Computed values

Formula  Case  Functional  Remark  log10 uptake-rate ratio, Mo(110) over HfO₂, at 550 °C (lower bound)  Upper limit of log10(R_Mo(110)/R_HfO₂) for uptake at 550 °C
clean molybdenum (110) versus OH-terminated amorphous HfO₂ (6.7 OH/nm²)  initial uptake of MoO2Cl2 after the inhibitor butanal (100 Pa; a layer with a one-molecule gap in each cell wherever it stays), gas-phase precursor at a pressure of 10 Pa  transition-state theory on rev-vdW-DF2//r²SCAN+rVV10 (no better than guessing on published processes)  this method missed its lab check on sticking probabilities; first steps on ideal surfaces, not a film's selectivity; one patch of a glass that a learned potential made; the limits are for a further step that takes 1 s or no time; this approach missed its lab check on selectivity; uptake on HfO2 is rough; uptake on Mo(110) is rough  -1.5  0.4